Simulation summary

At the PBEsol on HSE06 geometries level, Cu on Ga's site in wurtzite GaN (P63mc) (charge +1, spin 3/2, about C3v symmetry, nucleus: N with 1 Cu at 1.96 Å and 3 Ga at 1.97 Å, 1.96 Å from the atom with the most spin) shows a ¹⁴N isotropic hyperfine coupling constant of 7.01 MHz, a ¹⁴N anisotropic hyperfine constant b (A∥ = a + 2b) of 3.42 MHz, a CQ(¹⁴N) of 0.85 MHz and a Voronoi spin population of the atom of 0.330 electrons.
According to B2GP-PLYP-D3(BJ)//ωB97X-D3(BJ), the gas-phase dissociative ionization e⁻ + GeHMeCl → GeHMe + Cl⁺ + 2 e⁻ (remark: not checked against measurements) has a thermochemical threshold at 0 K of 16.00 eV.
According to CCSD(T)//ωB97X-D3(BJ), the gas-phase dissociation Te(NHMe)2 → Te(NHMe) + NHMe (remark: not checked against measurements) has a bond cleavage energy at 0 K of 2.10 eV.
At the DFT-PBEsol level, a kink in the B step (close-packed, with a triangular microfacet) on the (111) surface of Rh (rhodium metal) (Fm-3m) (calculated on vicinal (9 11 5) with 7.7 Å wide terraces and a kink–kink distance of 6.7 Å, no reconstruction) shows a kink relaxation energy (unrelaxed minus relaxed) of 21 meV and an additional missing neighbours per kink compared with the unkinked step (within 3.20 Å) of 1.
According to PBEsol on rescaled r2SCAN geometries, a free-standing 0.34 nm thick (110) film of PtAl (P213) (conduction along [001] at 300 K, slab of 6 atomic layers cleaved to leave Al 0.65 Å above the underlying Al/Pt plane on each face) (remark: not checked against measurements) has a ballistic electrical conductance per unit transverse length of 4.84 G₀/nm, a Sharvin conductance per unit cross section GSh/A of 1.09 ×10¹⁵ S/m², a ballistic conductance per area normalized to the bulk value of 5.21 and a bulk-normalized conductivity (CRTA, same τ as bulk) of 6.46.
At the r2SCAN ΔSCF level, an In atom (neighbours O at 2.04, 2.07, 2.11, 2.19 and 2.34 Å; nearest metal Ga at 3.31 Å; 2.31 Å from the defect) at an O vacancy (charge +2; the missing O was bonded to 3 In; nearest metals In at 2.3 Å, In at 2.4 Å, In at 2.7 Å, Ga at 3.0 Å and Zn at 3.1 Å) in amorphous oxide with a metal composition of In:Ga:Zn = 4:2:3 (remark: not checked against measurements; a learned potential made the glass; includes a lasting rearrangement of the glass; without the cell's charged background, about 0.2 eV higher per unit of positive charge) shows an In 3d BE shift vs. mean In BE of the defect-free film of 0.59 eV.
At the r2SCAN+rVV10 level, wurtzite GaN with Sr on 8.33% of the cation sites and Zr on 8.33% of the cation sites (stress-free, one quasi-random Ga40Sr4Zr4N48 cell, uniform polarization reversal through the layered hexagonal structure) shows a mean distance moved by the anions relative to the cations of 1.254 Å and a path-averaged effective charge of an anion of -3.00 e.
At the r2SCAN+rVV10 with HSE06 band edges level, B on Se's site in GeAsSe (Pnna) (with the pure elements as reservoirs) (remark: not checked against measurements) shows a formation energy (EF = Eg/2) of 3.21 eV and a q minimizing the formation energy E_f(q) at EF = Eg/2 above the VBM of 0.00 e.
At the r2SCAN+rVV10 level, the ligand transfer F* + Si(CH3)4 → CH3* + SiF(CH3)3, which hands CH3 to a top Sc atom (originally bonded to 5 F) on fivefold-coordinated site on ScF3(100) (A = 1.62 nm² per surface cell) (remark: not checked against measurements) shows an E_ads before reaction (negative = bound) of -0.85 eV, a reaction energy from the separated reactants to the adsorbed products, before desorption of 0.09 eV and a ΔEr between separated reactants and separated products, surface in its lowest-lying structure found of 1.17 eV.
At the r2SCAN+rVV10 level, the reaction C2H4(g) → C2H4* (addition to dangling bonds; one C atom bonds to each site) at neighbouring atoms of two dimers in one row (bare Ge and bare Ge) on clean silicon (001) surface with a 2×1 reconstruction (lateral cell area of 2.36 nm²) shows a ZPE(TS) − ZPE(adsorbed state) of -0.02 eV, a ZPE correction to the apparent activation barrier, measured from the separated reactants of 0.05 eV and a zero-point energy correction to the adsorption energy before reaction of 0.07 eV.
According to PBE0-D3(BJ)//ωB97X-D3(BJ), the gas-phase dissociation GaMe2(NEtMe) → GaMe(NEtMe) + CH3 (remark: not checked against measurements) has a bond cleavage energy at 0 K of 3.17 eV.
According to optB88-vdW//rev-vdW-DF2, the reaction SiCl2N(CH3)2* → SiClN(CH3)2* + Cl* on Si-terminated PtSi(011) (axes b < a < c) (remark: not checked against measurements) has a ΔEr (each adsorbed species calculated separately) of -0.32 eV.
According to r2SCAN + T-matrix and Boltzmann transport, a substitutional Pb atom in Si (silicon) (charge state 0, 1×10²⁰ defects per cm³) (remark: this method missed its lab check) has a lattice thermal conductivity at room temperature with a boundary scattering length of 20 nm of 13.7 W/m·K, a lattice thermal conductivity at room temperature with a boundary scattering length of 100 nm of 26.6 W/m·K and a lattice thermal conductivity at room temperature with a boundary scattering length of 1000 nm of 38.3 W/m·K.
At the RPBE//r2SCAN+rVV10 level, the reaction AlBr* + F* + SiBr4(g) → AlBr2* + SiFBr3(g) at a top Al atom (originally bonded to 3 F and 3 O) on fluorinated α-Al2O3 (0001) surface with an F coverage of 10.2 nm⁻² (after surface restructuring, in a cell of 1.37 nm²) (remark: not checked against measurements; the starting site has a lower form; the surface has many rebuilt forms, and lower ones may exist) shows a ΔE of ligand uptake of 0.00 eV.
At the scalar-relativistic r2SCAN level, a single gas-phase pair of neutral Sc and Se atoms (lowest-energy electronic solution found, interaction potential in units of the bare nucleus–nucleus Coulomb energy) (remark: not checked against measurements) shows a screening function at an interatomic distance of 0.25 Å of 0.189, a screening function at an interatomic distance of 0.3 Å of 0.148, a screening function at an interatomic distance of 0.35 Å of 0.119, a screening function at an interatomic distance of 0.4 Å of 0.0972, a screening function at an interatomic distance of 0.45 Å of 0.0770 and a screening function at an interatomic distance of 0.5 Å of 0.0613.
At the r2SCAN + Boltzmann transport with a constant relaxation time level, B2 MgAg (Pm-3m) (r2SCAN-optimized geometry) (remark: this method missed its lab check on Hall coefficients for a constant mean free path) shows an ordinary Hall effect (OHE) coefficient at 295 K (weak field, negative for electrons) of -0.031 ×10⁻¹⁰ m³/C.
According to DFT (LDA), TiO2 (anatase, 8 f.u. cell, 1 Si in place of Ti) ((101) film at -2% biaxial strain, space group Cm, the ideal anatase cell's axes, single domain at 0 K and fixed strain) (remark: the same calculation in r2SCAN+rVV10 missed its lab check; r2SCAN+rVV10 missed a lab check of how strain shifts anatase's soft mode) has an induced polarization along the film normal at E = 1 MV/cm (softer bias polarity) of 3.38 μC/cm2 and an ESD (1 MV/cm, field normal to film, softer sense) of 1.68 J/cm³.
At the rev-vdW-DF2 level, an ordered monolayer of the carboxylic acid C5H10O2 (R-COOH → RCOO* + ½ H2, R = butyl) on bare Cu(111) surface (molecules packed at 5.21 per nm², 2 to a cell) (remark: this kind of calculation missed its lab check) shows a SAM thickness (uncoated surface's top atom to molecules' top atom, H atoms excluded) of 7.2 Å.
At the transition-state theory on optB88-vdW//r2SCAN+rVV10 level, tricarbonyl(2,3-dimethylbutadiene)ruthenium adsorbed on a full inhibitor layer of 3-hexyne (bound by hexyne → C6H9* + ½ H2; 3.2 per nm²) on clean Ru(0001) surface (1.57 nm² periodic slab, gas held at 10 Pa) (remark: not checked against measurements; with estimated vibrations) shows a log10 of the fractional coverage of physisorbed or chemisorbed intact molecules in equilibrium with the gas at 250 °C, not counting reactions of -9.9.
According to HSE06 on r2SCAN geometries, an In atom (bonded to 5 O; 2.51 Å from the defect) at interstitial H (charge -1; as a hydroxyl; nearest metals In at 2.5 Å, Zn at 2.5 Å, In at 2.8 Å, Ga at 2.9 Å and In at 3.0 Å) in a-InGaZnO4 at a low density of 4.75 g/cm³ (remark: such values missed their lab check, which had only other elements; a learned potential made the glass; metals trap two of the electrons, and in HSE06 such forms are almost never as stable as charge +1) has a C_Q (e²qQ/h) of ¹¹⁵In of 199 MHz.
At the r2SCAN with semicore states level, an O atom (bonded to 1 In and 2 Ga at 1.82 to 2.11 Å) in amorphous oxide with a metal composition of In:Ga:Zn = 1:4:1 (pristine structure from quench run 2) (remark: such values missed their lab check; a learned potential made the glass) shows a ¹⁷O quadrupole coupling C_Q (eQV_zz/h) of 3.49 MHz.
At the DFT-r2SCAN level, Ti at the Si position in beta-silicon nitride (remark: this charge state isn't settled) shows a Q_Bader(Ti), q = -2 of 1.70 e.
According to HSE06 on r2SCAN geometries, an In atom (bonded to 7 O; to 6 O without the defect; 3.21 Å from the defect) at interstitial H (charge -1; as a hydroxyl; nearest metals In at 2.4 Å, In at 2.5 Å, In at 2.5 Å, In at 2.6 Å and In at 3.1 Å) in amorphous oxide with a metal composition of In:Ga:Zn = 10:1:1 (remark: such values missed their lab check, which had only other elements; a learned potential made the glass; it may ionize in a larger cell; metals trap two of the electrons, and in HSE06 such forms are almost never as stable as charge +1; includes a lasting rearrangement of the glass) has a C_Q (e²qQ/h) of ¹¹⁵In of 261 MHz.
According to r2SCAN-D4/SMD//B3LYP-D4 with no outer waters, the aqueous equilibrium [Cu(NH3)2]⁺ + NH3 ⇌ [Cu(NH3)3]⁺ (remark: the same calculation in ωB97M-V/SMD missed its lab check; the method's mean absolute error on like measurements is 8.8 log units) has a decadic logarithm of the complexation constant at 25 °C of 0.0.